With harmonic transition-state theory on rev-vdW-DF2, we obtain for the reaction SiHCH3* → CH3* + SiH* on Ni(111) (remark: this method missed its lab check on barriers) a log10 of the forward rate constant in s⁻¹ (200 °C) of 1.6, a log10 of the forward rate constant in s⁻¹ (300 °C) of 3.5, a log10 of the forward rate constant in s⁻¹ (400 °C) of 4.8 and a log10 of the backward rate constant in s⁻¹ (300 °C, per site at unit coverages) of 7.6.
Calculations on loss of one H atom from adsorbed CH$_{3}$CH$_{2}$CH$_{2}$ to the surface, forming CH$_{3}$CHCH$_{2}$* and H*, on Al-terminated Al$_{3}$Ta(110) with r2SCAN+rVV10//rev-vdW-DF2 (remark: not checked against measurements) yield a reaction energy (each species adsorbed separately) of 0.90 eV.
Calculations on an In atom (bonded to 5 O; 2.63 Å from the defect) at interstitial H (charge +1; as a hydroxyl; nearest metals In at 2.6 Å, In at 2.6 Å, In at 2.6 Å, In at 3.1 Å and In at 3.5 Å) in amorphous In2O3 with HSE06 on r2SCAN geometries (remark: such values missed their lab check, which had only other elements; a learned potential made the glass) yield a quadrupole coupling C_Q of ¹¹⁵In of 215 MHz.
With PBE0-D3(BJ)//ωB97X-D3(BJ), we obtain for the electron-induced heterolytic cleavage CuClBr → CuCl⁺ + Br⁻ in the gas phase (remark: not checked against measurements) a thermochemical threshold energy at 0 K of 9.01 eV.
With DD-RSH-CAM, we obtain for an arsenic substitutional on titanium in rutile titania (#136) a distance from the As atom to its nearest neighbour, O (charge +1) of 1.83 Å, a displacement of the As atom from the lattice site (charge +1) of 0.00 Å, a distance from the As atom to its nearest neighbour, O (charge 0) of 1.82 Å, a displacement of the As atom from the lattice site (charge 0) of 0.04 Å, a distance from the As atom to its nearest neighbour, O (charge -1) of 2.04 Å and a displacement of the As atom from the lattice site (charge -1) of 0.03 Å.
With r2SCAN+rVV10, we obtain for a H monomer on Co(0001) (remark: not checked against measurements) an adsorption energy from the free atom (negative if bound) of -3.022 eV.
With harmonic transition-state theory on rev-vdW-DF2, we obtain for dissociation of adsorbed CH$_{3}$N(CH$_{2}$)CH$_{3}$ into adsorbed CH$_{3}$N(CH)CH$_{3}$ and an adsorbed H atom on Ni-terminated δ-Ni$_{2}$Si(100) (axes b < a < c) (remark: this method missed its lab check on barriers) a log10 of the forward rate constant in s⁻¹ (200 °C) of 5.3, a log10 of the forward rate constant in s⁻¹ (300 °C) of 6.6, a log10 of the forward rate constant in s⁻¹ (400 °C) of 7.5 and a log10 of the backward rate constant in s⁻¹ (300 °C, per site at unit coverages) of 8.3.
Calculations on MoO2Cl2 adsorbed on a full inhibitor layer of pyridine (bound by pyridine → C5H4N* + H*; 3.8 per nm²), less one molecule per cell, on bare C54-phase TiSi$_{2}$(001) (1.57 nm² of surface per supercell) with r2SCAN+rVV10 (remark: the slab has a lower form) yield a shortest distance from the molecule's Mo to an inhibitor's N of 2.31 Å, a shortest distance from the molecule's Mo to an inhibitor's C of 2.22 Å, a shortest distance from the molecule's O to the surface's Ti of 1.90 Å, a height of the precursor's Mo above the undisturbed layer's top heavy atom of -0.9 Å and a net Bader charge of the adsorbed molecule of -0.94 e.
Calculations on In diffusion along the Σ9 (221)[1-10] symmetric tilt grain boundary in fcc Cu with r2SCAN (remark: this method missed its lab check) yield a migration barrier of the pair of substitutional In and a vacancy on Cu sites (along [1-10]) of 0.87 eV and a migration barrier of the In interstitial or interstitialcy (along [1-10]) of 0.52 eV.
With B2GP-PLYP-D3(BJ)//ωB97X-D3(BJ), we obtain for the dissociative attachment process e + GeFI → I + GeF⁻ in the gas phase (remark: not checked against measurements) a thermochemical threshold energy at 0 K of 1.98 eV.
Calculations on a WSe$_{2}$/MoSe$_{2}$/WSe$_{2}$ trilayer with AbA CaC AbA stacking (sites labeled bottom to top, uppercase for anions and lowercase for cations, strained to the same lattice parameter) with r2SCAN+rVV10 (remark: not checked against measurements) yield a lattice constant of 3.303 Å, a biaxial strain of the WSe2 layer of -0.01 %, a biaxial strain of the MoSe2 layer of 0.02 %, an interlayer binding energy (per interface) of 21.58 meV/Å², an electrostatic potential step (vacuum above minus below) of 0.0 mV and an out-of-plane 2D polarization (positive upward) of 0.000 pC/m.
Calculations on S substitutional at the Se site of freestanding single-layer 1T-ZrSe$_{2}$ with HSE06 yield a most stable charge with Fermi level in mid gap of 0.00 e and an only stable charge of 0.00 e.
Calculations on a 5-layer stack of InSe in AbbA CaaC AbbA CaaC AbbA stacking (site letters run upward through the stack, cations lowercase and anions uppercase) with HSE06-D3(BJ) on r2SCAN+rVV10 geometries (remark: not checked against measurements) yield an electrostatic potential step (vacuum above minus below) of 0.0 mV and an out-of-plane 2D polarization (positive upward) of 0.000 pC/m.
Calculations on a two-atom system of uncharged Ti and Ir in free space (lowest electronic state found, relative to the separated-atom limit) with scalar-relativistic PBE0 (remark: not checked against measurements) yield an interaction energy (0.7 Å apart) of 678.2 eV, an interaction energy (0.8 Å apart) of 385.4 eV and an interaction energy (0.9 Å apart) of 223.8 eV.
With r2SCAN, we obtain for a Zn atom (neighbours O at 1.93, 2.04 and 2.08 Å; H at 1.58 Å; nearest metal Ga at 2.92 Å; 1.58 Å from the defect) at an O vacancy holding one H (charge -1; as H on metal; the missing O was bonded to 2 Ga and 1 Zn; nearest metals Zn at 1.9 Å, Ga at 2.0 Å, Ga at 2.7 Å, Ga at 3.2 Å and In at 3.4 Å) in amorphous 1:3:2 indium-gallium-zinc oxide (remark: not checked against measurements; a learned potential made the glass; metals trap two of the electrons, and in HSE06 such forms are almost never as stable as charge +1; without the cell's charged background, about 0.2 eV higher per unit of positive charge; with the core hole its sign may differ) an initial-state Zn 1s binding-energy shift (relative to its element's mean in the defect-free film) of 0.35 eV and an initial-state Zn 1s binding-energy shift (relative to the same atom without the defect) of 0.29 eV.
With PBEsol, we obtain for LaRh$_{3}$ (#166) (after r2SCAN structural relaxation) a ballistic conductance per area (across the (0001) plane) of 0.521 ×10¹⁵ S/m², a ballistic conductance per area (across the (10-10) plane) of 0.622 ×10¹⁵ S/m², a ballistic conductance per area (across the (11-20) plane) of 0.637 ×10¹⁵ S/m² and a ballistic conductance per area (across the (10-11) plane) of 0.616 ×10¹⁵ S/m².